Formula; Space group; System; Theory; Remark; Result
InAuCuBi; P3m1; -; PBEsol; -; formation energy per atom -0.06 eV/atom
monoclinic Na2ZnTiSSe3; Cm, No. 8; -; HSE06; -; "lattice parameter along the a axis 7.528 Å; unit-cell edge length b 7.983 Å; lattice parameter c 6.791 Å; density ρ 3.632 g/cm³; average nearest-neighbor distance 2.496 Å; average nearest-neighbor distance around Ti (CN = 4) 2.353 Å"
Ca2V3O8; C2/m; -; HSE06; -; average nearest-neighbor distance around V (CN = 4) 1.868 Å
orthorhombic Mn2Fe2Co3Ni9; Pmm2, No. 25; -; MS0; -; "density of states within about 0.4 eV of the Fermi energy 0.461 states/eV per atom; spin polarisation near the Fermi level -19.76 %; largest local spin magnetic moment μ_spin 3.556 Bohr magnetons"
RhCu; I41/amd; -; SevenNet-l3i5 (machine-learned potential); -; formation energy per atom 0.08 eV/atom
cubic MgZrPdCu; F-43m, No. 216; -; PET-OMat-S (machine-learned potential); -; V/N 17.0 Å³ per atom
tetragonal NiBi2O6 (001); P42/mnm, No. 136; 14.7 Å thick layer; PBEsol; -; "density of states within about 0.2 eV of the Fermi energy 0.427 states/eV per atom; spin polarisation near the Fermi level -12.83 %; largest local spin magnetic moment μ_spin 0.710 Bohr magnetons"
Ag3PSe4; Pmn21; Sb substituting for Ag (site 1 of 2), 1 in 12; MS-PBEl; doubtful: it includes the strain energy of another functional's geometry; energy of substitution 0.58 eV
monoclinic Y2TaNbN4O2; Pm, No. 6; -; HSE06; -; bulk modulus B 182 GPa
hexagonal Mo2Ir3Rh3; P-6m2, No. 187; Pt_Ir, 1/9 substitution; r2SCAN+rVV10; -; density of states within about 0.4 eV of the Fermi energy 0.733 states/eV per atom
tetragonal MnPt7Ge2; I4/mmm, No. 139; -; PBEsol; -; "density of states within about 0.2 eV of the Fermi energy 0.510 states/eV per atom; spin polarisation near the Fermi level 4.71 %; arithmetic mean of the Voigt and Reuss shear moduli 61.90 GPa; Hill Young's modulus E_H 169.5 GPa; C11 287.1 GPa; C12 190.1 GPa"
tetragonal Sr2Ca2Mg (100); I4/mmm, No. 139; 6.2 Å thick layer; PET-OMAD-S (machine-learned potential); -; γ_surf 0.46 J/m2
Ta2NbRu; Fm-3m; -; LDA; -; density of states within about 0.4 eV of the Fermi energy 0.645 states/eV per atom
Mn3Fe2Co2; R-3m; -; HSE06; -; density of states within about 0.2 eV of the Fermi energy 1.074 states/eV per atom
Nb3VN4; P3m1; (11-20) surface, 7.8 Å film; LDA; doubtful: it includes the strain energy of another functional's geometry; γ_surf 1.91 J/m2
tetragonal CaNi4Sn6 (001); I-42m, No. 121; 14.0 Å thick layer; GAM; -; work function Φ 4.19 eV
tetragonal Nb4FeP; P4/mcc, No. 124; Ta_Nb, 1/16 substitution; OFR2; doubtful: it includes the strain energy of another functional's geometry; energy of substitution -0.01 eV
tetragonal V3Ga2 (100); P4/mbm, No. 127; 6.5 Å thick layer; HISS; doubtful: it includes the strain energy of another functional's geometry; γ_surf 2.75 J/m2
tetragonal hafnium silicate (110); I41/amd, No. 141; 4.6 Å thick layer; PBEsol; -; γ_surf 1.38 J/m2
Cs2Se; Fdd2; (010) surface, 14.4 Å film; HSE06; -; computed E_g (direct) 2.541 eV
orthorhombic CoPt5 (100); Cmmm, No. 65; 7.7 Å thick layer; PBEsol; -; work function Φ 5.54 eV
orthorhombic Ir6CoGa5 (001); Immm, No. 71; 12.7 Å thick layer; PBEsol; -; net spin moment 0.16 Bohr magnetons per atom
tetragonal Rb2VF4; I4/mmm, No. 139; -; PBEsol; -; largest local spin magnetic moment μ_spin 2.320 Bohr magnetons
trigonal Pt5Se8Te2; P-3m1, No. 164; neutral Se_Pt (site 1 of 3), periodic cell with 45 atoms; HSE06+D3(BJ); -; density of states within about 0.4 eV of the Fermi energy 0.193 states/eV per atom
In5Ga3As8; R3; Pb substituting for Ga, 1 in 6; PBEsol; -; computed HOMO-LUMO energy gap ΔE_HL 0.000 eV
AgAl; P21/m; (001) surface, 6.6 Å film; r2SCAN; -; "average nearest-neighbor distance 2.668 Å; z_max − z_min of the slab's atomic positions 5.338 Å; shortest nearest-neighbor distance 2.636 Å"
trigonal Y3Zr2N4; P-3m1, No. 164; neutral Zr_Y (6-fold site), periodic cell with 36 atoms; HSE12s; -; density of states within about 0.4 eV of the Fermi energy 0.322 states/eV per atom
ilmenite-type zinc metagermanate; R-3, No. 148; Cu_Zn, 1/8 substitution; r2SCAN; -; "M_tot per cell 0.999 Bohr magnetons; largest local spin magnetic moment μ_spin 0.672 Bohr magnetons"
Pd3PtNi6; Pm; -; EAM (force field); -; "polycrystalline transverse sound velocity 2.061 km/s; Debye temperature Θ_D from the average sound velocity 297.5 K"
trigonal Sr3ScTa2O9; P-3m1, No. 164; neutral Sc_Sr (site 2 of 2), periodic cell with 30 atoms; HISS; -; density of states within about 0.4 eV of the Fermi energy 0.145 states/eV per atom
orthorhombic La2Lu4IrTe2; Amm2, No. 38; -; HSE06; -; computed band-gap energy 0.00 eV
PdGeSe3; C2/m; I substituting for Se (site 1 of 3), 1 in 18; HSE06; -; "computed largest eigenvalue gap in the neighborhood of the Fermi level 1.503 eV; computed HOMO-LUMO energy gap ΔE_HL 0.000 eV"